According to DFT (PBEsol), boundary diffusion of Ta along the commensurate (coincidence) Cu(111)/3C-SiC(111) interface, Si termination (13:9 lattice match, 13.9° rotation, strains of -1.4% and -1.4% in SiC) (remark: the same calculation in r2SCAN missed its lab check; an idealized interface) has a substitutional tantalum energy relative to the most stable tantalum state there of 0.00 eV and an energy of substitutional Ta paired with an Cu-site vacancy, relative to the lowest-energy Ta state there of 1.02 eV.